DFT results

| Formula | Space group | Case | Functional | Largest moment of an atom by r2SCAN+U+V [μB] |
|---|---|---|---|---|
| CaCu3Sn4O12 | Im-3, no. 204 | element: Cu | r²SCAN+U+V (U and V by linear response) | 0.75 |